Compound, System, Theory, Surface energy [J/m²], experiment
(110)-oriented 3C-GaP surface, 9.7 Å film, PBE, 0.75, "surface energy 1.9 J/m² (zinc-blende, (110) face)"